Q: What does r²SCAN+rVV10 give for an isolated Pd adatom on F-passivated Si(111) with one F per top-layer Si atom (remark: the adatom is metastable, as it's lower once it enters or rearranges the surface; it lies within the top layers, so is no ordinary adatom; an idealized termination)?
A: The distance to the nearest Si atom (at its lowest site) is 2.38 Å, the height above the clean surface's outermost atom (at its lowest site) is -1.46 Å and the magnitude of its Hirshfeld spin moment (at its lowest site) is 0.00 μB.